When Hf2TiS6 [P-3m1] is calculated with rev-vdW-DF2, the lowest zone-center optical phonon frequency (negative if imaginary) is 31.90 cm-1.